The (010) surface of Ga2AlN3 [Imm2] (4.7 Å film) was studied in HSE06@PBE, where its ionization energy equals 6.2 eV.
A two-dimensional crystal of WMoSTe₃ [Pmc2₁] (layer count 2) was studied in DFT-LDA (remark: doubtful), where its ionization energy equals 4.5 eV.
The (11-20) surface of CuPt-ordered GaAlAs2 [R3m] (4.1 Å film) was studied in MS2, where its ionization energy equals 5.7 eV.
The (100) face of TaNbO₅ [Pmn2₁] (5.8 Å slab) was studied in GGA-PBE, where its ionization energy equals 6.0 eV.
The (100) face of LiBGeO₄ [I-4] (6.8 Å slab) was studied in RPBE, where its ionization energy equals 7.0 eV.
A sheet of W4SSe7 [Cm] (2 layers) was studied in DFT-LDA (remark: doubtful), where its ionization energy equals 5.2 eV.
The (10-10) face of 2H-aluminum phosphide (16.6 Å slab) was studied in DFT-LDA, where its ionization energy equals 5.8 eV.
A (110) film of LiSi2N3 (about 9 Å thick (on the ordered crystal's own axes), with Ag for the outermost Li) was studied in WC, where its ionization energy equals 4.7 eV.
Within GGA-PBE, the (11-20) face of α-germanium telluride (4.2 Å slab) is found to have an ionization energy of 4.6 eV.
Within HSE06@PBE, the (110) surface of CsKS [F-43m] (10.9 Å film) is found to have an ionization energy of 3.9 eV.
A sheet of α-SnO [P4/nmm] (4 layers) was studied in DFT-LDA, where its ionization energy equals 4.5 eV. Measurements on SnO (P4/nmm) find an ionisation energy of 4.65 eV (film, p-type, measured in air, photoelectron spectroscopy in air).
Within GGA-PBEsol, the (11-20) surface of CuPt-ordered InGaAs2 [R3m] (6.2 Å film) is found to have an ionization energy of 5.0 eV.
Within HSE06@PBE, a two-dimensional crystal of LiAuI₄ [P2₁/c] (layer count 2) is found to have an ionization energy of 6.6 eV.
The (111) face of cubic silver oxide (11.1 Å slab) was studied in GGA-PBE, where its ionization energy equals 5.1 eV.
Within PBE+D3(BJ), a two-dimensional crystal of ordered In₀.₅Ga₀.₅Se [Pm] (number of layers: 1) is found to have an ionization energy of 5.9 eV.
The (001) surface of HfZrO4 [P21] (10.5 Å film) was studied in GGA-PBEsol, where its ionization energy equals 3.8 eV.